BaSe$_{2}$S (P2$_{1}$), temperature: 300, bands: hse06, carriers: holes, doping: 19 by AMSET (r2SCAN's bands fitted to HSE06's, with spin-orbit coupling) → mobility of holes at 300 K by AMSET 4.4 cm²/(V s), mobility of holes at 300 K by AMSET along the second-best axis 3 cm²/(V s), share of polar phonons in the pure crystal's scattering of holes at 300 K 95 %, rate at which polar phonons scatter holes in the pure crystal at 300 K 252.3 per ps, mobility with 10¹⁹ holes per cm³ at 300 K by AMSET 7 cm²/(V s), conductivity with 10¹⁹ holes per cm³ at 300 K by AMSET 11 S/cm
Ba$_{3}$Si$_{2}$As$_{4}$ (C2/c) by r2SCAN with independent particles and HSE06's gap, at long wavelengths → long-wave birefringence by independent particles 0.199, long-wave refractive index by independent particles 2.95
Sc$_{2}$CoIn (P4/mmm) by r2SCAN+rVV10 → bulk modulus 87 GPa
Cs$_{2}$Hf(BO$_{3}$)$_{2}$ (R-3m) by DFT-r2SCAN → electronic permittivity 3.04, lowest optical vibration at Γ 69 cm⁻¹, highest vibration at Γ, with the longitudinal shift 1341 cm⁻¹
Ti4WN4 (I4/m), (310) surface by DFT-r2SCAN → surface energy 1.82 J/m2
chalcopyrite lithium aluminum ditelluride by B3LYP → formation energy -1.01 eV/atom
YPd3Se4 (Pm-3n) by DFT-r2SCAN → bulk modulus 97 GPa
Cu$_{4}$Zn$_{3}$Ga$_{2}$ (P4/mmm) by DFT-r2SCAN → shear modulus 41 GPa, Young's modulus 110 GPa